Within GLLB-SC, monoclinic C6N4 (space group P21/c) (under biaxial strain of +1.6% in the (010) plane) is found to have an electron band mass of 1.59 mₑ.